DFT results

Sc6Ag5Sn (Immm, no. 71) was studied in r2SCAN+D3(BJ), where its computed band-gap energy equals 0.0 eV. Sn substituting for In (site 1 of 2) in Pd12CuIn3 (P4/mmm) (1 in 6) was studied in LDA, where its average DOS within approximately ±0.4 eV of the Fermi level equals 0.789 states/eV per atom. Within WC, CaAuAl (Pnma, no. 62) is found to have an average DOS within approximately ±0.4 eV of the Fermi level of 0.451 states/eV per atom. VPd2 (C2/m) was studied in PBEsol (remark: doubtful: it relaxed to a cell whose proportions differ from the given one's by over 8%), where its average DOS within approximately ±0.4 eV of the Fermi level equals 0.831 states/eV per atom. CaLaCo4As4 (P4/mmm) was studied in r2SCAN (remark: doubtful), where its mean atomic volume equals 17 Å3/atom. A neutral N-on-Cl antisite defect in H6CoN2Cl2 (Imma, no. 74) (cell size N_atoms = 44) was studied in MS-PBEl, where its total spin magnetic moment of the cell equals 6 μB and its highest spin moment of any atom equals 1.529 μB. Within PBEsol, Mg3PdCu (Cmcm) (remark: without LO-TO splitting) is found to have a maximum zone-center phonon frequency (no LO-TO splitting) of 288 cm⁻¹. Within HSE06@PBE, a sheet of BiSbTe3 (P21/m) (2 layers) is found to have an electron affinity (EA) of 4.2 eV. Within HSE06+D3, a 2D form of ScSbSe3 (P21/m, no. 11) (2-layer) is found to have an electron affinity (EA) of 4.4 eV. the Mn3B4 (100) surface (Immm, no. 71) (t_film = 4.4 Å) was studied in r2SCAN (remark: doubtful), where its E_surf equals 3.0 J m-2. Within r2SCAN, the Ta5Pd (010) surface (Cmmm, no. 65) (t_film = 6.7 Å) is found to have an average nearest-neighbor distance of 2.753 Å, a distance between the top and bottom atomic planes of the slab of 4.460 Å and a min. internuclear distance of 2.729 Å. TaNb2Mo5C8 (Pm, no. 6) was studied in r2SCAN, where its theoretical density equals 9.070 g/cc, its average nearest-neighbor distance equals 2.184 Å, its cell length a equals 5.901 Å, its unit-cell parameter b equals 5.693 Å, its c-axis lattice parameter equals 5.923 Å and its β (conventional cell) equals 119.9 deg. SrRuSi2 (P21/m, no. 11) was studied in r2SCAN+rVV10, where its computed band-gap energy equals 0.0 eV. Within mBEEF, a neutral missing Cd atom in BeCdSSe (P3m1, no. 156) (36-atom cell, chemical potentials of the pure elements) (remark: doubtful: it includes the strain energy of another functional's geometry) is found to have a formation energy E_f of 1.8 eV. Within r2SCAN+D3(BJ)-ATM, the In4P3As (11-20) surface (P3m1, no. 156) (t_film = 6.3 Å) is found to have an E_surf of 0.8 J m-2. Within SevenNet-0 (machine-learned potential), O on the F site (site 1 of 2) in In2TiF6 (C2/m, no. 12) (1 out of 18) is found to have an energy of substitution of 0.6 eV. Within PBEsol+DMFT, TaWMo2S8 (Pm, no. 6) is found to have a max. long-lived d moment (PM state) of 0.134 μB and an instantaneous d-shell moment (maximum over sites) of 1.741 μB. Within r2SCAN, MnCoZn2 (I4/mmm, no. 139) is found to have a ΔEf of -0.2 eV per atom. Within r2SCAN+rVV10, Mg10NiRh11P2 (Cm) is found to have an average DOS within approximately ±0.4 eV of the Fermi level of 0.308 states/eV per atom. Within r2SCAN, V substituting for Ti (14-fold site) in Ti10Sn7 (P-31m) (1 in 20) is found to have an energy of substitution of 0.7 eV. The (11-20) surface of Co2Pd2Ni3 (R3m) (5.1 Å film) was studied in PBEsol, where its work function Φ equals 4.7 eV. Sr3Ga4 (Immm, no. 71) was studied in r2SCAN+D3(BJ)-ATM, where its mean atomic volume equals 28 Å3/atom. the Ni4GeSi3 (010) surface (Pmn21, no. 31) (t_film = 10.4 Å) was studied in HSE06 (remark: doubtful), where its average DOS within approximately ±0.2 eV of the Fermi level equals 0.243 states/eV per atom. Within PET-OMat-S (machine-learned potential), the (100) surface of Bi2Se3 (P21/m) (14.4 Å film) is found to have an E_surf of 0.1 J m-2. Li on the Cu site (site 2 of 2) in Cu3V2O8 (P21/c, no. 14) (1 out of 6) was studied in r2SCAN+rVV10 (remark: not the ground state), where its total spin magnetic moment of the cell equals 4 μB and its highest spin moment of any atom equals 0.654 μB. the CoVO4 (001) surface (C2/m, no. 12) (t_film = 17.8 Å) was studied in r2SCAN, where its E_surf equals 1.0 J m-2. Y on the Sc site in Sc4C3 (I-43d, no. 220) (1 out of 32) was studied in r2SCAN, where its energy of substitution equals 0.8 eV. the In2PAs (010) surface (Cm, no. 8) (t_film = 8.5 Å) was studied in PBEsol, where its ionisation energy equals 5.1 eV. Within PBEsol, a neutral missing Sr atom in BaSrMg4 (F-43m, no. 216) (24-atom cell, chemical potentials of the pure elements) (remark: doubtful) is found to have a formation energy E_f of 1.7 eV. Within HSE06, MgPtIn4 (I4/mcm) is found to have an average DOS within approximately ±0.4 eV of the Fermi level of 0.333 states/eV per atom. Within HSE06, the UPb2TeO8 (001) surface (P21/c, no. 14) (t_film = 7.9 Å) is found to have a computed band-gap energy of 3.6 eV. Measurements on CaF2 (Fm-3m) find a band gap of 11.92 eV. Within SOGGA11-X, CaF2 (Pnma) is found to have a computed maximum gap around the Fermi energy of 12.21 eV and a computed gap between the highest occupied and lowest unoccupied levels of 12.21 eV.